DFT results

1. tetragonal Ca2Ni3CuGa4 in P-4m2, No. 115, neutral vacant nickel site (Va_Ni) (4-fold site), 30-atom cell, from the pure elements: PET-OMat-S (machine-learned potential) defect formation enthalpy ΔHf 0.58 eV
2. tetragonal Co2NiAl3 in P4/mmm, No. 123, neutral vacant aluminum site (Va_Al) (next to 4 Co and 4 Ni), 24-atom cell, from the pure elements: r²SCAN defect formation enthalpy ΔHf 2.85 eV
3. tetragonal Hf4GeSi in I422, No. 97, neutral vacant hafnium site (Va_Hf), 24-atom cell, from the pure elements: TPSS (remark: doubtful: it includes the strain energy of another functional's geometry) defect formation enthalpy ΔHf 4.56 eV
4. tetragonal Ba8AgAs5 in I-4, No. 82, neutral silver antisite on the arsenic site (Ag_As) (site 2 of 2), 28-atom cell, from the pure elements: r²SCAN defect formation enthalpy ΔHf 3.25 eV